Calculations on monoclinic CSi3 (C2/m, monoclinic) with PBE yield a mean distance from C to its 4 nearest neighbours of 1.986 Å.